First-principles data

Task: estimate the r2SCAN on HSE06 geometries result for P on O's site in monoclinic HfO2 (space group P21/c) (charge +2, spin 1/2, on the O site with 3 Hf at a mean 2.08 Å, about C1 symmetry) (remark: this charge is never the stable one).
Answer: total spin population on the Hf atoms 0.13 electrons, total spin population on the O atoms 0.31 electrons and total spin population on the P atoms 0.55 electrons